First-principles data

| Crystal | Space group | Theory | Result |
|---|---|---|---|
| CdAl$_{2}$Br$_{6}$Cl$_{2}$ | P$\bar{3}$, trigonal | r2SCAN+rVV10 | in-plane electron effective mass m*$_{ab}$ 0.53 m0; electron m* (∥ c) 0.57 m0 |
| SmCrS3 | Pnma | DFT (r2SCAN) | m$_{e}$*[010] 0.35 m0; electron mass parallel to the a-axis 0.57 m0; electron m* (∥ c) 0.82 m0 |
| C$_{3}$H$_{6}$N$_{6}$O | P2$_{1}$/c, monoclinic | r2SCAN+rVV10 | m$_{e}$* (6° from [001]) 13 m0; m$_{e}$*[010] 13 m0; effective mass of conduction electrons along a direction inclined 6° to the reciprocal lattice vector a* 31 m0 |
| Sr$_{10}$Cu$_{5}$WMo$_{4}$O$_{30}$ | C2/m, monoclinic | DFT (r2SCAN) | effective mass of conduction electrons along a direction inclined 12° to the reciprocal lattice vector a* 0.84 m0; m$_{e}$* (12° from [001]) 3.2 m0 |
| Na$_{8}$Ga$_{2}$O$_{7}$ | P2$_{1}$/c, monoclinic | DFT (r2SCAN) | effective mass of electrons at an angle of 7° to the crystallographic a axis 0.39 m0; electron effective mass perpendicular to that direction 0.40 m0 |
| Hg$_{4}$GeS$_{6}$ | Cc, monoclinic | r2SCAN+rVV10 | electron effective mass at 3° from [10$\bar{1}$] 0.10 m0; electron effective mass at 3° from [101] 0.13 m0; m$_{e}$*[010] 0.14 m0 |
| TlTbCdCl$_{6}$ | P$\bar{3}$1c, trigonal | r2SCAN+rVV10 | in-plane electron effective mass m*$_{ab}$ 0.63 m0; electron m* (∥ c) 1.6 m0 |
| NaCeAgSe3 | P21/m | r2SCAN+rVV10 | m$_{e}$*[010] 50 m0 |
| GaSn$_{4}$Sb$_{5}$ | R3m, rhombohedral | r2SCAN+rVV10 | in-plane electron effective mass m*$_{ab}$ 0.37 m0; electron m* (∥ c) 1.7 m0 |
| Li$_{3}$ScIn$_{2}$O$_{6}$ | C2/m, monoclinic | DFT (r2SCAN) | electron m* at 4° relative to the a–b plane normal 0.68 m0; electron effective mass perpendicular to that direction 0.39 m0 |
| Rb2LiCu3F12 | R-3m | DFT (r2SCAN) | in-plane electron effective mass m*$_{ab}$ 10 m0 |
| Tl3Sc2CrSe6 | C2/m | r2SCAN+rVV10 | electron m* at 4° relative to the a–b plane normal 1.7 m0; m$_{e}$*[010] 2.1 m0; effective mass of electrons at an angle of 4° to the crystallographic a axis 3.6 m0 |
| Rb$_{3}$BiPa$_{2}$O$_{9}$ | P$\bar{3}$m1, trigonal | DFT (r2SCAN) | in-plane electron effective mass m*$_{ab}$ 6.3 m0; electron m* (∥ c) 36 m0 |
| C$_{7}$H$_{5}$ClN$_{4}$ | P$\bar{1}$, triclinic | r2SCAN+rVV10 | effective mass of electrons at an angle of 3° to the crystallographic a axis 3.0 m0; electron effective mass m$_{e}$* (6° off the b-axis) 7.8 m0 |
| BaBeTh$_{2}$N$_{4}$ | Cmcm, orthorhombic | DFT (r2SCAN) | electron mass parallel to the a-axis 0.36 m0; m$_{e}$*[010] 0.60 m0; electron m* (∥ c) 0.90 m0 |
| TlAlSe2 | I4/mcm | r2SCAN+rVV10 | in-plane electron effective mass m*$_{ab}$ 0.42 m0; electron m* (∥ c) 0.18 m0 |
| FrCeTe$_{2}$ | R$\bar{3}$m, rhombohedral | r2SCAN+rVV10 | in-plane electron effective mass m*$_{ab}$ 13 m0 |
| SbClF$_{3}$ | Pm, monoclinic | r2SCAN+rVV10 | m$_{e}$*[010] 0.53 m0; electron effective mass at 23° from [101] 0.75 m0; electron effective mass at 14° from [10$\bar{1}$] 4.4 m0 |
| RbK₂Sn₂Cl₇ | Imm2 | r2SCAN+rVV10 | electron mass parallel to the a-axis 0.23 m0; electron m* (∥ c) 1.9 m0 |
| monazite-type SrSeO$_{4}$ | - | DFT (r2SCAN) | m$_{e}$*[010] 0.54 m0; effective mass of conduction electrons along a direction inclined 15° to the reciprocal lattice vector a* 0.54 m0; m$_{e}$* (15° from [001]) 0.59 m0 |
| TmNi₂SbO₆ | R3 | r2SCAN+U | in-plane electron effective mass m*$_{ab}$ 0.40 m0; electron m* (∥ c) 0.43 m0 |
| Rb$_{2}$CeU$_{2}$Se$_{6}$ | C2/m, monoclinic | r2SCAN+rVV10 | m$_{e}$*[010] 0.81 m0; electron mass parallel to the a-axis 1.8 m0 |
| CrSbS$_{3}$ | Pnma, orthorhombic | r2SCAN+rVV10 | electron mass parallel to the a-axis 0.65 m0; m$_{e}$*[010] 1.1 m0; electron m* (∥ c) 4.2 m0 |
| InGa$_{4}$Te$_{7}$ | Pmn2$_{1}$, orthorhombic | r2SCAN+rVV10 | electron mass parallel to the a-axis 1.6 m0; m$_{e}$*[010] 1.8 m0; electron m* (∥ c) 5.4 m0 |